Cr3Ge (space group Pm-3n), -1.5% biaxial strain in the (111) plane
functional: r²SCAN
unit cell dimension a: 4.519 Å
mass per unit volume: 8.232 g/cm^3
mean nearest-neighbour distance: 2.322 Å
distance from chromium to the closest atom in its first coordination shell: 2.260 Å
maximum distance from Cr to its first-shell neighbors: 2.811 Å
ε_zz (z normal to the (111) plane): 1.148 %
experiment: unstrained Cr3Ge (cubic, Pm-3n): a = 4.61 Å, density = 7.68 g/cm³